{"compound": "monoclinic K4FeTe3", "space_group": "P21/m", "method": "r2SCAN+rVV10", "maximum atomic magnetic moment μ_max [μB]": 3.31, "μ_0M_s [T]": 0.00, "ferromagnetic stabilization energy relative to the lowest competing magnetic order [meV per magnetic atom]": -6}
{"compound": "monoclinic Ni2Hf2Ti3O12", "space_group": "Pc", "method": "a test of r2SCAN+U's magnetic order (no splitting calculated)", "remark": "not an altermagnet", "HSE06 mean altermagnetic band splitting [eV]": 0.000}
{"compound": "orthorhombic Zr3N4", "space_group": "Cmcm", "system": "no spin", "method": "r²SCAN", "heat of formation [eV per atom]": -1.8}
{"compound": "orthorhombic CBi2", "space_group": "Fmmm", "method": "r2SCAN+rVV10", "heat of formation [eV per atom]": 0.8}
{"compound": "orthorhombic VRu2B", "space_group": "Cmcm", "method": "r²SCAN", "net magnetic moment μ [μ_B/atom]": 0.0}
{"compound": "orthorhombic CsCuFe2Se3S", "space_group": "Imm2", "method": "HSE", "calculated E_gap [eV]": 1.3}
{"compound": "orthorhombic CuNiFeS4", "space_group": "Imma", "method": "r2SCAN+rVV10", "net magnetic moment μ [μ_B/atom]": 0.1}
{"compound": "orthorhombic CaPtOF2", "space_group": "Pmm2", "method": "r²SCAN", "ρ [g/cm3]": 7.19, "Fermi-level density of states [per eV per atom]": 0.07}
{"compound": "hexagonal TlVF3", "space_group": "P63mc", "method": "r²SCAN", "average volume per atom [Å³ per atom]": 17}
{"compound": "CaVN2", "space_group": "R-3m", "method": "r²SCAN", "ρ [g/cm3]": 4.55, "energy above the convex hull of competing phases [meV per atom]": 201, "cohesive energy [eV per atom]": 5.28, "Fermi-level density of states [per eV per atom]": 0.19}
{"compound": "triclinic Na3Mn2P3", "space_group": "P-1", "method": "r²SCAN", "average volume per atom [Å³ per atom]": 20}
{"compound": "orthorhombic MgInMoO4", "space_group": "Imma", "method": "r2SCAN+U", "ρ [g/cm3]": 5.80, "energy above the convex hull of competing phases [meV per atom]": 13}
{"compound": "monoclinic OsTcTe4", "space_group": "P21/c", "method": "r²SCAN", "maximum atomic magnetic moment μ_max [μB]": 0.88, "μ_0M_s [T]": 0.08, "spin polarization ratio at the Fermi energy (absolute value) [%]": 87, "ferromagnetic stabilization energy relative to the lowest competing magnetic order [meV per magnetic atom]": 5}
{"compound": "orthorhombic KMg2SbTe", "space_group": "Pnma", "method": "HSE06+D3", "average volume per atom [Å³ per atom]": 30}
{"compound": "monoclinic RbCdInBi2", "space_group": "P21/m", "method": "r2SCAN+rVV10", "heat of formation [eV per atom]": -0.3}
{"compound": "YScTe3", "space_group": "Fddd", "method": "r2SCAN+rVV10", "ρ [g/cm3]": 5.38, "energy above the convex hull of competing phases [meV per atom]": 17, "cohesive energy [eV per atom]": 4.76}